Relaxed structures from a DFT study of gaseous Ge(hmds)(OH); name: (bis(trimethylsilyl)amido)(hydroxo)germanium

They can include metastable forms and fragments. An ion may have rearranged or come apart. Learned potentials proposed many of the starting structures.

The neutral form of Ge(hmds)(OH) (6 C, 1 Ge, 19 H, 1 N, 1 O and 2 Si atoms, singlet), relaxed in ωB97X-D3(BJ):
30
pbc="F F F"
Ge -1.592 2.084 0.312
C -1.223 -2.194 0.393
Si -0.709 -0.644 1.312
C -2.121 -0.201 2.467
C 0.776 -0.985 2.399
N -0.435 0.663 0.179
Si 0.753 0.534 -1.117
C 2.01 -0.816 -0.76
C -0.103 0.106 -2.721
C 1.758 2.103 -1.261
H -2.161 -2.013 -0.156
H -1.401 -3.02 1.102
H -0.47 -2.532 -0.333
H -3.073 -0.032 1.942
H -1.908 0.694 3.073
H -2.269 -1.046 3.16
H 1.168 -0.048 2.826
H 1.595 -1.489 1.87
H 0.47 -1.632 3.238
H 2.655 -0.557 0.093
H 2.657 -0.896 -1.649
H 1.577 -1.81 -0.581
H 0.628 0.01 -3.541
H -0.829 0.886 -2.991
H -0.637 -0.853 -2.631
H 1.148 2.956 -1.586
H 2.571 1.955 -1.991
H 2.223 2.35 -0.293
O -1.274 2.811 -1.313
H -1.787 3.617 -1.441

The cation of Ge(hmds)(OH) (6 C, 1 Ge, 19 H, 1 N, 1 O and 2 Si atoms, charge +1, doublet), relaxed in ωB97X-D3(BJ):
30
pbc="F F F"
Ge 0.005 0.413 -2.548
C 1.506 -2.056 0.375
Si 1.598 -0.215 0.14
C 2.859 0.267 -1.144
C 1.795 0.754 1.708
N -0.003 0.164 -0.617
Si -1.595 0.442 0.203
C -1.508 2.178 0.862
C -2.859 0.27 -1.153
C -1.78 -0.862 1.507
H 2.504 -2.409 0.684
H 1.235 -2.562 -0.563
H 0.787 -2.338 1.157
H 2.766 -0.33 -2.067
H 2.817 1.338 -1.398
H 3.87 0.071 -0.751
H 1.789 1.838 1.521
H 1.021 0.518 2.452
H 2.771 0.501 2.155
H -2.493 2.436 1.285
H -1.285 2.907 0.068
H -0.759 2.282 1.659
H -3.87 0.385 -0.729
H -2.817 -0.723 -1.629
H -2.764 1.047 -1.931
H -2.76 -0.726 1.994
H -1.009 -0.794 2.288
H -1.76 -1.873 1.073
O -0.023 -1.331 -2.835
H -0.037 -1.592 -3.766

The anion of Ge(hmds)(OH) (6 C, 1 Ge, 19 H, 1 N, 1 O and 2 Si atoms, charge -1, doublet), relaxed in ωB97X-D3(BJ):
30
pbc="F F F"
Ge 1.445 0.845 -2.074
C -2.225 0.108 -1.929
Si -0.911 -0.836 -0.96
C -0.324 -2.271 -2.029
C -1.846 -1.644 0.475
N 0.385 0.154 -0.485
Si 0.775 0.974 0.95
C 0.286 2.796 0.899
C 2.62 0.88 1.315
C -0.068 0.285 2.5
H -1.773 0.572 -2.82
H -3.047 -0.555 -2.254
H -2.655 0.912 -1.308
H 0.258 -1.902 -2.887
H -1.18 -2.859 -2.403
H 0.328 -2.944 -1.446
H -2.593 -2.341 0.057
H -2.383 -0.91 1.095
H -1.176 -2.221 1.132
H -0.805 2.895 0.765
H 0.57 3.32 1.828
H 0.779 3.293 0.048
H 2.878 1.486 2.201
H 3.204 1.241 0.454
H 2.921 -0.163 1.51
H -1.159 0.429 2.485
H 0.33 0.819 3.38
H 0.134 -0.789 2.637
O 2.742 -0.509 -1.942
H 2.488 -1.062 -1.194
